## amorphous La53Si26Al21 oxide
r2SCAN results
remark: a learned potential made the glass
static dielectric constant: 15.231

## amorphous Ga26Ge25Se49
r2SCAN results
remark: a learned potential made the glass
static dielectric constant: 15.495